DFT results

| Formula | Symmetry | Functional | Result | lab value |
|---|---|---|---|---|
| NiAs-type platinum monobismuthide | - | TM | E_form -0.2 eV atom⁻¹ | - |
| ZnCuMo2O8 | P-1 | DFT (PBEsol) | maximum atom-resolved spin moment 0.563 μ_B | - |
| Sc4AsSe3 | I4/mmm | AM05 | E_form -1.7 eV atom⁻¹ | - |
| Cr3B4 | Immm | HSE06 hybrid DFT | computed electronic band gap 0.0 eV | band gap 0 eV (metallic, no gap) |